With DFT (PBEsol), we obtain for a P_O center (site 3 of 3) in O6Si2Ti (C2) (16.7% P doping) a net spin magnetisation per cell of 1 μB and a largest atomic spin magnetic moment of 0.297 μB.

Calculations on an Al_Si center in Si (1.85% Al doping) with DFT (PBEsol) yield a theoretical maximum gap around the Fermi energy of 0.383 eV and a theoretical energy separation between the highest filled and lowest empty states of 0.000 eV. Experimentally, undoped Si (cubic, Fd-3m) has a band gap of 1.11 eV.

Calculations on AlB3Ga2N3P3 (P31m) with MACE-MPA-0 (machine-learned potential) yield a bulk modulus B0 of 111 GPa.

With vdW-DF-C09, we obtain for a Si_Ge⁰ center (next to 4 Si) in Ge3Si2Sn (P3m1) (24-atom supercell) an electronic density of states near the Fermi level (within about 0.4 eV) of 0.080 states/eV per atom.

Calculations on the (111) surface of PbF2 (Fm-3m) (13.8 Å film) with DFT-LDA (remark: doubtful: it includes the strain energy of another functional's geometry) yield a surface energy γ of 0.34 J/m^2.

Calculations on the (100) surface of ordered ZnS0.8Se0.2 (Imm2) (7.7 Å slab) with Stillinger-Weber (force field) yield a surface energy γ of 1.12 J/m^2.

With DFT (PBEsol), we obtain for ordered In0.4Ga0.2Al0.4P0.4As0.6 (Pm) a heat of formation of -0.32 eV/atom.

Calculations on a V_Cd⁰ center in CaCdO6Si2 (C2/c) (40-atom supercell) with B3LYP yield a theoretical maximum gap around the Fermi energy of 4.757 eV, a theoretical energy separation between the highest filled and lowest empty states of 0.805 eV, a net spin magnetisation per cell of 2 μB and a largest atomic spin magnetic moment of 0.322 μB.